DFT results

Calculations on the initial uptake of dichlorobis(cyclopentadienyl)hafnium after the inhibitor acetylacetone (enol) (100 Pa; a layer with a one-molecule gap in each cell wherever it stays) on pristine Ru(0001) compared to a-HfO₂ with a surface OH density of 6.7 per nm² (precursor partial pressure 10 Pa) with transition-state theory on rev-vdW-DF2//r2SCAN+rVV10 (no better than guessing on published processes) (remark: this method missed its lab check on sticking probabilities; first steps on ideal surfaces, not a film's selectivity; one patch of a glass that a learned potential made; the limits are for a further step that takes 1 s or no time; this approach missed its lab check on selectivity; uptake on HfO2 may be too low; uptake on Ru(0001) is rough) yield a log10 uptake-rate ratio, Ru(0001) over HfO₂, at 150 °C (lower bound) of 8.0, a log10 uptake-rate ratio, Ru(0001) over HfO₂, at 250 °C (lower bound) of 6.2, an upper limit of log10(R_Ru(0001)/R_HfO₂) for uptake at 150 °C of 17.6 and an upper limit of log10(R_Ru(0001)/R_HfO₂) for uptake at 250 °C of 16.5.